Within AM05, orthorhombic GeSc2SeTe2S (space group Imm2, #44) (remark: doubtful: it includes the strain energy of another functional's geometry) is found to have an energy relative to the composition-weighted average of GeSc2SeTe3 and GeSc2SeS3 in their Imm2 forms of 37.09 meV per atom. Within AM05, orthorhombic GeSc2SeTeS2 (space group Imm2, #44) (remark: doubtful: it includes the strain energy of another functional's geometry) is found to have an energy relative to the composition-weighted average of GeSc2SeTe3 and GeSc2SeS3 in their Imm2 forms of 17.03 meV per atom.